Simulation summary

formula & symmetry & case & method & remark & result \\
\hline
amorphous Al2O3 with 7.2 OH per nm² & - & reaction HCOOH → O2CH* + H* (by O-H scission), 1.11 nm² cell & optB88-vdW//r2SCAN+rVV10 & r2SCAN+rVV10 missed its lab check on barriers; one patch of a glass that a learned potential made; the slab has a lower form & transition-state energy (relative to the separated reactants) -1.03 eV \\
gas-phase dissociation SiF3(NHtBu) → SiF3 + NHtBu & - & - & ωB97M-V//ωB97X-D3(BJ) & not checked against measurements & bond dissociation energy at 0 K 4.95 eV \\
aqueous-phase reaction between H$_{3}$PO$_{4}$ and GeH$_{3}$(OH) forming H$_{2}$O and P(O)(OH)$_{2}$(OGeH$_{3}$) & - & 1 M in pure H2O, no dissociation, no explicit solvent waters & DLPNO-CCSD(T)/CBS//B3LYP-D4 plus ωB97M-V/SMD solvation & checked against only a few measurements & Gibbs energy of reaction at 25 °C -13.2 kJ/mol \\
PtSi & Pnma & free-standing [010] nanowire (d = 0.57 nm), longitudinal transport at 300 K, one 6-atom Pt$_{3}$Si$_{3}$ unit per period & PBEsol + non-self-consistent spin-orbit coupling on rescaled r2SCAN geometries & not checked against measurements; run without spin, though it may be magnetic & ballistic conductance 2.75 G₀; ballistic conductance per cross-sectional area 0.858 ×10¹⁵ S/m²; ratio to the bulk's ballistic conductance per area 2.11; ratio to the bulk's conductivity (at the same constant relaxation time) 1.69 \\